When HCOOH(ads) → HCOO(ads) + H(ads) on Mo(110) at an O precoverage of 6.2 nm⁻² (1.12 nm² cell) is calculated with rev-vdW-DF2 (remark: not checked against measurements; the layer rearranges into a higher form than its reference, and a lower one may exist), the energy of reaction with all species adsorbed separately is -1.07 eV.
When the reaction Ir(CH3C(O)CC(CH3)O)(acac)2* → Ir(acac)2* + CH3C(O)CC(CH3)O* on Ir(211) (acac: acetylacetonate) is calculated with rev-vdW-DF2 (remark: this method puts whole depositions too far uphill), the energy of reaction with all species adsorbed separately is -2.15 eV.
We ran optB88-vdW//rev-vdW-DF2 on CHF3* dissociation to CF3* + H* at the (111) surface of rhodium (remark: not checked against measurements) and found that its energy of reaction with all species adsorbed separately is -0.22 eV.
We ran r²SCAN+rVV10//rev-vdW-DF2 on RuH(PF2)(PF3)2* dissociation into RuH(PF3)2* and PF2* on Ru(0001) (remark: this method puts whole depositions too far uphill; a bond is so stretched that an adsorbate may be little more than its pieces; a ligand is bound by another atom than usual) and found that its energy of reaction with all species adsorbed separately is 0.28 eV.
When the decomposition of surface-bound C2H4 to 2 surface-bound CH2 fragments on cobalt/silicon-terminated CoSi(100) is calculated with rev-vdW-DF2 (remark: not checked against measurements), the energy of reaction with all species adsorbed separately is 0.65 eV.
We ran HSE06-D3(BJ)//r²SCAN+rVV10 on the reaction GeH3* → GeH2* + H* (decomposition of an adsorbed fragment; the group's H moves to a surface Si atom that is two bonds from its site, and its Ge atom bonds to a surface Si atom that is bonded to its site) at the two atoms of one dimer (Si-GeH3 and Si-H) on otherwise clean Si(001)-2×1 under −3.0% in-plane strain (2.22 nm² cell) (remark: not checked against measurements; a bare dimer is flat rather than buckled in some state; a state with two lone dangling bonds may have a lower, spin-polarized form) and found that its ΔE_rxn is -0.01 eV.
When the reaction O-H* + Ru(C6H6)(chd) → O-Ru(C6H6)(chd·H)* (Ru(C6H6)(chd) = (benzene)(1,3-cyclohexadiene)ruthenium) at a full inhibitor layer of acetic acid (bound by AcOH + OH* → C2H3O2* + H2O; 0.7 per nm²) on methylated amorphous SiO2 (a model of SiOCH), with 2.8 Si-CH3 and 1.4 OH per nm² (1.45 nm² cell) is calculated with optB88-vdW//r²SCAN+rVV10 (remark: not checked against measurements; one patch of a glass that a learned potential made; the slab may have a lower form), the reaction energy to the adsorbed products, relative to the separated reactants is 0.34 eV.
We ran optB88-vdW//r²SCAN+rVV10 on the reaction OH* + AcOH → OAc* + H2O (AcOH = acetic acid) on TiN(111) + 1 ML O (next-layer N sites) + 1/3 ML H (on O) (0.93 nm² cell) (remark: not checked against measurements) and found that its reaction energy to the adsorbed products, relative to the separated reactants is -0.67 eV, its reaction energy to the fully separated products, referenced to the separated reactants is 0.11 eV and its desorption energy of the gaseous by-product is 0.77 eV.
When the reaction OH* + imidazole → N2C3H3* + H2O on a-HfO2 with an OH site density of 6.7 sites/nm² (1.19 nm² cell) is calculated with rev-vdW-DF2//r²SCAN+rVV10 (remark: not checked against measurements; one patch of a glass that a learned potential made), the reaction energy to the adsorbed products, relative to the separated reactants is -0.68 eV and the reaction energy including product desorption, relative to the separated reactants, with the surface annealed is 0.71 eV.
We ran HSE06-D3(BJ)//r²SCAN+rVV10 on the reaction PH3 → PH2* + H* on amorphous Al2O3 with 7.2 OH per nm² (1.11 nm² cell) (remark: not checked against measurements; one patch of a glass that a learned potential made; the slab has a lower form) and found that its energy change from isolated reactants to adsorbed products, surface annealed is 1.29 eV.
When the reaction Bi (adatom) + As (top layer) → Bi (top layer) + As (adatom) (an adatom's exchange into the top layer) on clean InAs (110) facet (1.57 nm² cell) is calculated with RPBE//r²SCAN+rVV10 (remark: not checked against measurements), the ΔE_rxn is 0.56 eV and the best-site reaction energy to the product, among the sites sampled is 0.51 eV.
We ran rev-vdW-DF2//r²SCAN+rVV10 on the reaction Hf(NEtMe)4 → C12H31HfN4* + H* (by C-H scission; Hf(NEtMe)4 = tetrakis(ethylmethylamido)hafnium) at a full inhibitor layer of 3-hexyne (bound by hexyne → C6H9* + ½ H2; 2.7 per nm²), less one molecule per cell, on clean Cu(111) surface (1.48 nm² cell) (remark: not checked against measurements; a product has no bond to the surface, and might desorb; the inhibitors move aside, over an unknown barrier) and found that its reaction energy to the adsorbed products, relative to the separated reactants is 0.23 eV.
We ran rev-vdW-DF2 on *CH4 → *CH3 + *H on the Ni/Si-terminated NiSi(111) facet (remark: not checked against measurements) and found that its energy of reaction with all species adsorbed separately is -0.91 eV.
We ran r²SCAN+rVV10 on the reaction HexSH → C6H13S* + H* (by C-H scission; HexSH = hexanethiol) on clean W(110) surface (1.13 nm² cell) (remark: not checked against measurements) and found that its energy change from isolated reactants to adsorbed products, surface annealed is -2.98 eV.